SCAN gives TaNbPd (space group P4/mbm) (1 + 1 superlattice) a density of states within about 0.4 eV of the Fermi energy of 0.843 states/eV per atom.

r2SCAN+rVV10 predicts that CuFeSr2O4 (space group Amm2, orthorhombic) (superlattice, 1/1 stacking) has a density of states within about 0.4 eV of the Fermi energy of 0.135 states/eV per atom, a spin polarization ratio near the Fermi energy of 4.36 % and a maximum spin magnetic moment on a single atom of 3.172 Bohr magnetons.

PBEsol gives InPdV4 (space group Cmmm, orthorhombic) a density of states within about 0.4 eV of the Fermi energy of 0.932 states/eV per atom.

r2SCAN gives V4C2SnGe (space group P-6m2, hexagonal) (superlattice, 1/1 stacking) a density of states within about 0.4 eV of the Fermi energy of 0.689 states/eV per atom.

HSE06 gives Nb2Al3Pt3 (space group Pmmm) (1 + 1 superlattice) a density of states within about 0.4 eV of the Fermi energy of 0.532 states/eV per atom.

LDA gives MgNbFeCo (space group P4/mmm) (2 + 2 superlattice) a density of states within about 0.4 eV of the Fermi energy of 0.621 states/eV per atom.

vdW-DF2 gives GaNiRuLi (space group F-43m, cubic) a density of states within about 0.4 eV of the Fermi energy of 0.900 states/eV per atom.

rev-vdW-DF2 predicts that TiHfI5Br (space group Amm2, orthorhombic) (superlattice, 2/2 stacking) has a density of states within about 0.4 eV of the Fermi energy of 0.532 states/eV per atom.